Computed values

NiCu3 (Pmmn), (001) surface, 17.2 Å film by HSE12s → E_vac − EF 4.5 eV
RuI3, Pt incorporated on the Ru sublattice in a sheet, site fraction 1/8 by PBEsol → E_vac − EF 5.1 eV
CuSnSb2 (I-42d, tetragonal), (110) face, 10.9 Å thick film by HSE06 → E_vac − EF 4.8 eV
BaMgAg (P4/nmm, tetragonal), (100) face, 4.7 Å thick film by HSE06 → E_vac − EF 2.3 eV
Sc3Rh2 (P-3m1, trigonal), (0001) face, 16.6 Å thick film by PBEsol → E_vac − EF 2.9 eV
VIrCuGa, film with its surfaces parallel to the (110) planes, around 10 angstroms thick, outermost copper swapped out for gold by PBEsol → E_vac − EF 5.1 eV
SrLaCoH6 (F-43m, cubic), (110) face, 7.7 Å thick film by r2SCAN (remark: doubtful) → E_vac − EF 2.9 eV
MgScRhPd, film with its surfaces parallel to the (110) planes, around 11 angstroms thick, outermost magnesium swapped out for silver by HISS → E_vac − EF 4.0 eV
FeCo5Ni12 (Cmmm, orthorhombic), (010) face, 10.5 Å thick film by HSE12 → E_vac − EF 4.1 eV
YAu2 (I4/mmm, tetragonal), (001) face, 8.9 Å thick film by r2SCAN → E_vac − EF 4.7 eV
La5RuSn2, (010) film, about 12 Å thick (on the ordered crystal's own axes), with Lu for the outermost La by PBEsol → E_vac − EF 3.4 eV
BiO2 (C2/c), (001) surface, 9.3 Å film by vdW-DF2 → E_vac − EF 6.8 eV